the reaction HCOOH* → HCOO* + H* on Rh(211) precovered with 9.4 CO per nm², 1.07 nm² cell by rev-vdW-DF2 (remark: this method missed its lab check on clean surfaces' barriers) => activation barrier from the adsorbed reactant 1.13 eV, reverse activation barrier from the separately adsorbed products 0.90 eV, energy of the transition state relative to the gas-phase reactant 0.38 eV, energy of the transition state less that on the clean surface, both relative to the gas 1.01 eV
the reaction Hf(NH2)Br4* → Hf(HBr)(NH)Br3* on Hf/N-terminated HfN(100) by RPBE//rev-vdW-DF2 => activation barrier from the adsorbed reactant 1.74 eV
reaction AlCl3* → AlCl2* + Cl* on Al-terminated γ-TiAl(110) precovered with 6.6 I per nm², slab area 1.37 × 10⁻¹⁴ cm² per cell by optB88-vdW//rev-vdW-DF2 (remark: the same calculation in rev-vdW-DF2 missed its lab check on clean surfaces' barriers; the surface itself rearranges; the barrier may be far too high, as the path may not begin at the reactant's lowest pose; may include a further rebuilding of the surface) => activation barrier from the adsorbed reactant 0.96 eV
the reaction HI* → H* + I* on Mo(110) precovered with 1.8 CH2CHCHCH2 per nm², 1.12 nm² cell by r2SCAN+rVV10//rev-vdW-DF2 (remark: the same calculation in rev-vdW-DF2 missed its lab check on clean surfaces' barriers; the layer has a lower arrangement that the search missed; the saddle is mainly another motion than the bond's breaking) => activation barrier from the adsorbed reactant 0.15 eV, reverse activation barrier from the separately adsorbed products 3.10 eV
SiH3CH3* scission to SiH2CH3* + H* on Si-terminated PtSi (011) (axis convention b < a < c) precovered by 15.8 Si nm⁻², slab area 1.58 × 10⁻¹⁴ cm² per cell by RPBE//rev-vdW-DF2 (remark: the surface itself rearranges; the search may have missed a lower arrangement of the layer; the reactant is unbound in this method, so this means little) => activation barrier from the adsorbed reactant 0.87 eV
the reaction CH3NH2* → CH2NH2* + H* on Al-terminated NiAl(100) by rev-vdW-DF2 (remark: this method missed its lab check) => activation barrier from the adsorbed reactant 1.22 eV, energy of the transition state relative to the gas-phase reactant -0.26 eV
RhCl(CO)* → RhCl* + CO* step on MnP-type RhSi(011) (setting b < a < c) with Si termination and 15.2 Si atoms nm⁻² of precoverage, slab area 1.58 × 10⁻¹⁴ cm² per cell by rev-vdW-DF2 (remark: this method missed its lab check on clean surfaces' barriers; an adsorbed state may be short-lived; the barrier may be too high, as the path starts above the reactants' lowest state) => activation barrier from the adsorbed reactant 1.04 eV
the reaction Al(N(CH3)2)Cl2* → AlCl2* + N(CH3)2* on Al/Cu-terminated θ-CuAl2(101) by RPBE//rev-vdW-DF2 => activation barrier from the adsorbed reactant 0.54 eV, energy of the transition state relative to the gas-phase reactant -0.40 eV
decomposition step of surface-bound cyclic CCCH2CH2CCCHCH to cyclic CCCH2CHCCCHCH plus adsorbed H on Ir(100) by r2SCAN+rVV10//rev-vdW-DF2 (remark: the same calculation in rev-vdW-DF2 missed its lab check) => activation barrier from the adsorbed reactant 0.89 eV
Hacac* → acac* + H* on the Co/Si-terminated CoSi2(110) surface, Hacac: acetylacetone (enol), acac: acetylacetonate by optB88-vdW//rev-vdW-DF2 (remark: the same calculation in rev-vdW-DF2 missed its lab check) => activation barrier from the adsorbed reactant 0.63 eV, energy of the transition state relative to the gas-phase reactant -1.00 eV
reaction Ru(EtCp)(dmpd)* → Ru(dmpd)* + (EtCp)* on Ru(10-11), dmpd: 2,4-dimethylpentadienyl by r2SCAN+rVV10//rev-vdW-DF2 (remark: the same calculation in rev-vdW-DF2 missed its lab check; a lower path, on which other bonds change too, may exist; DFT didn't follow the whole path) => activation barrier from the adsorbed reactant 1.46 eV, energy of the transition state relative to the gas-phase reactant -0.83 eV
the reaction SiH4* → SiH3* + H* on Si-terminated tetragonal WSi2(112) precovered with 7.2 Si per nm², 1.24 nm² cell by RPBE//rev-vdW-DF2 (remark: the reactant is unbound in this method, so this means little) => activation barrier from the adsorbed reactant 0.88 eV
reaction (Cp)* → cyclo[CCHCHCHCH]* + H* on Al/Cu-terminated η2-CuAl(001) (axes b < c < a) by r2SCAN+rVV10//rev-vdW-DF2 (remark: the same calculation in rev-vdW-DF2 missed its lab check) => activation barrier from the adsorbed reactant 1.52 eV
the reaction cyclo[CCHCHCHCH]* → CHCHCHCHC* on Al/Ru-terminated RuAl(110) by optB88-vdW//rev-vdW-DF2 (remark: the same calculation in rev-vdW-DF2 missed its lab check) => activation barrier from the adsorbed reactant 0.58 eV
on Pt(111), the step Pt(cyclo-C(CH2)CHCHCHCH)(CH3)3(a) → Pt(CH3)3(a) + cyclo-C(CH2)CHCHCHCH(a) by optB88-vdW//rev-vdW-DF2 (remark: the same calculation in rev-vdW-DF2 missed its lab check; an adsorbate's ring lies on the surface, and has nearly left its metal) => activation barrier from the adsorbed reactant 0.03 eV
reaction Me-amd* → CH3NC(CH3)NCH2* + H* on Sc/Si-terminated ScSi(010) (axes c < a < b), Me-amd: N,N'-dimethylacetamidinate by rev-vdW-DF2 (remark: this method missed its lab check) => activation barrier from the adsorbed reactant 1.42 eV